Within DFT (LDA), monoclinic Pb2SnSTeSe (Cm) (remark: doubtful: it includes the strain energy of another functional's geometry) is found to have an energy of mixing from Pb2SnSTe2 and Pb2SnSSe2 in the P3m1 structure of 14.50 meV/atom.